We ran PBEsol on wurtzite zinc oxide (P63mc) (+3% uniaxial strain along [0001]) and found that its energy relative to the unstrained cell is 4.837 meV/atom and its uniaxial stress, positive in tension is 4.733 GPa.

When ordered Ta0.5Nb0.5Bi (C2) is calculated with PBE, the density is 12.35 g/cm³, the mean distance to the nearest neighbour is 2.885 Å, the lattice constant a is 5.438 Å, the lattice constant b is 12.59 Å, the lattice constant c is 8.588 Å and the β of the conventional cell is 108.3 °.

When CoCuAl2 (P4/mmm) is calculated with PBE, the density of states within about 0.2 eV of the Fermi level is 0.361 states/eV per atom, the mean Fermi velocity is 5.984 10⁵ m/s, the spin polarisation near the Fermi level is 1.93 % and the largest spin moment on one atom is 0.528 μB.

We ran r2SCAN on O6Si2Ti (C2/c) and found that its volume is 11.7 Å³ per atom.

We ran HSE06 on K3As (Fm-3m) and found that its calculated smallest direct gap is 1.393 eV.

As measured, unstrained TiO2 (anatase, I41/amd) has a hole mass of 0.8 m_e. When TiO2 (P3221) (on the lattice of SnO2) is calculated with PBEsol (remark: doubtful), the hole mass (harmonic mean over directions) is 2.105 m_e.

When AlCoRuTa (P4mm) is calculated with PBEsol, the volume is 13.6 Å³ per atom.

We ran LDA on Ge4Ni2PdRu (Pm) (+1.5% biaxial strain in the (100) plane) and found that its density of states within about 0.2 eV of the Fermi level is 0.418 states/eV per atom.

We ran PBE on a sheet of TlGaTe2 (-1.5% uniaxial strain in its plane, at right angles to a shortest lattice vector) and found that its calculated smallest direct gap is 0.645 eV.

We ran r2SCAN on O7SiSnY2 (Cm) and found that its mean electron effective mass is 0.52 electron masses.

When Be3HgMgS5 (R3m) is calculated with PBEsol, the calculated band gap is 1.37 eV.

Measurements on MoS2 (P63/mmc) find an electron mass of 0.85 m_e (approximate, electron-doped surface layer, density of order 1e13 cm-2, ARPES). We ran PBE+D3(BJ) on rhombohedral molybdenum disulfide (+2.4% uniaxial strain along [11-20]) (remark: doubtful) and found that its mean electron effective mass is 0.68 electron masses.